First-principles data

[PBEsol on r2SCAN+rVV10 geometries] perovskite CaTiO3 with 1 Zn substituting for Ti and 1 O vacancy per 8 formula units, lowest-energy config. found, stress = 0, SG P1, pseudocubic a ≤ b ≤ c (remark: not checked against measurements): mean Born effective charge of Ca along a = 2.38 e, mean Born effective charge of Ca along b = 2.54 e, mean Born effective charge of Ca along c = 2.40 e, mean Born effective charge of Ti along a = 6.50 e, mean Born effective charge of Ti along b = 6.16 e, mean Born effective charge of Ti along c = 6.44 e
[PBEsol on r2SCAN+rVV10 geometries] perovskite CaTiO3 with 2 Er substituting for Ti and 1 O vacancy per 8 formula units, lowest-energy config. found, stress = 0, SG P1, pseudocubic a ≤ b ≤ c (remark: not checked against measurements): mean Born effective charge of Ca along a = 2.45 e, mean Born effective charge of Ca along b = 2.44 e, mean Born effective charge of Ca along c = 2.51 e, mean Born effective charge of Ti along a = 5.69 e, mean Born effective charge of Ti along b = 5.47 e, mean Born effective charge of Ti along c = 4.76 e